Computed values

Calculations on orthorhombic TlBaPb$_{2}$Cl$_{8}$ in Pmmm, orthorhombic with r²SCAN+rVV10 shifted to the HSE06 gap yield an index of refraction along a at a wavelength of 589 nm of 1.88, a refractive index for 589 nm light polarised parallel to the b-axis of 1.89 and an index of refraction along c at a wavelength of 589 nm of 2.32.
Calculations on cubic Hf$_{6}$Co$_{7}$Al$_{16}$ in Fm$\bar{3}$m, cubic with r2SCAN meta-GGA yield a heat of formation of -0.54 eV per atom.
Calculations on triclinic ZnFe$_{2}$V$_{3}$O$_{11}$ in P$\bar{1}$, triclinic with r²SCAN+U yield a C44 of 34.1 GPa, a C55 of 26.6 GPa, a C66 of 42.2 GPa, a C14 of -2.0 GPa, a C15 of 7.5 GPa and a C16 of -5.1 GPa.
With r2SCAN meta-GGA, we obtain for tetragonal ScMnPd$_{6}$ in P4/mmm, tetragonal (remark: metallic, and in good metals electrons carry most of the heat) a B/G ratio of 2.96, a v$_{l}$ of 4.80 km/s, a shear sound velocity of 2.32 km/s, an average sound velocity of 2.61 km/s, a characteristic Debye temperature Θ of 313 K and a minimum lattice thermal conductivity of 0.85 W/(m·K).
Calculations on orthorhombic tin ditelluride in Ibam, orthorhombic with r²SCAN+rVV10 yield a principal component of the electric field gradient at the tin site of 1.97 ×10²¹ V/m², a tin electric field gradient (EFG) asymmetry parameter of 0.23, a principal component of the electric field gradient at the tellurium site of -60.6 ×10²¹ V/m² and a tellurium electric field gradient (EFG) asymmetry parameter of 0.27.
With r2SCAN meta-GGA, we obtain for Mn4Zn2CN in P-3m1 an electronic DOS at the Fermi energy of 0.53 per eV per atom.
Calculations on rhombohedral Na$_{4}$ScPa$_{3}$Se$_{8}$ in R$\bar{3}$m, rhombohedral with r²SCAN+rVV10 yield a ⟨V$_{Bader}$⟩(Na) of 9.3 Å^3, a ⟨V$_{Bader}$⟩(Sc) of 11.5 Å^3, a ⟨V$_{Bader}$⟩(Pa) of 22.4 Å^3 and a ⟨V$_{Bader}$⟩(Se) of 35.2 Å^3.
Calculations on Ba2UF8 in I4/mmm with r²SCAN+U shifted to the HSE06 gap yield a refractive index extrapolated to infinite wavelength of 1.48, an ion-clamped dielectric constant of 2.18, a n at 589 nm of 1.48, an optical birefringence (λ → ∞) of 0.007, a birefringence value (Δn) at λ = 589 nm of 0.007 and an Abbe number V$_{d}$ of 78.
Calculations on tetragonal HfZr$_{2}$Zn$_{2}$ in P4/mbm, tetragonal with r2SCAN meta-GGA yield a K$_{0}$ of 111 GPa.
With r2SCAN meta-GGA, we obtain for Ag5In2Ga2 in C2/m a reflectivity for light of wavelength 450 nm of 74 %, a reflectivity for light of wavelength 550 nm of 73 %, a reflectivity for light of wavelength 633 nm of 72 % and a reflectivity for light of wavelength 650 nm of 72 %.
Calculations on monoclinic RaNp(PO$_{4}$)$_{2}$ in C2/c, monoclinic with r²SCAN+U yield a P–O nearest-neighbor distance of 1.53 Å, a Np–O nearest-neighbor distance of 2.30 Å and a Ra–O nearest-neighbor distance of 2.82 Å.
With r²SCAN+rVV10, we obtain for tetragonal Hg$_{2}$TeSe in P$\bar{4}$m2, tetragonal a heat of formation of -0.18 eV per atom.
Calculations on LiMn2O4 in C2/m with r²SCAN+U shifted to the HSE06 gap yield a refractive index extrapolated to infinite wavelength of 2.25, an ion-clamped dielectric constant of 5.05, a n at 589 nm of 2.40, an optical birefringence (λ → ∞) of 0.184, a birefringence value (Δn) at λ = 589 nm of 0.191 and a photon energy at which the direct absorption coefficient reaches 1 μm⁻¹ of 2.47 eV.
Calculations on triclinic C$_{15}$H$_{16}$N$_{2}$ in P$\bar{1}$, triclinic with HSE06 hybrid DFT yield a computed lowest direct bandgap of 3.92 eV and a computed band gap with SOC of 3.72 eV.
With r2SCAN meta-GGA, we obtain for rhombohedral Ca$_{4}$Y$_{3}$ScSe$_{8}$ in R$\bar{3}$m, rhombohedral a resistivity–mean free path product along the worst axis of 29.4 ×10⁻¹⁶ Ω m².
Calculations on orthorhombic Mo$_{2}$RhPt$_{5}$ in Amm2, orthorhombic with r2SCAN meta-GGA yield a Mo 4d orbital occupancy per atom of 5.1, a Mo 4d-band center vs. E$_{F}$ (occupied states) of -3.42 eV, a Rh 4d orbital occupancy per atom of 8.2, a Rh 4d-band center vs. E$_{F}$ (occupied states) of -2.91 eV, a Pt 5d orbital occupancy per atom of 8.9 and a Pt 5d-band center vs. E$_{F}$ (occupied states) of -4.07 eV.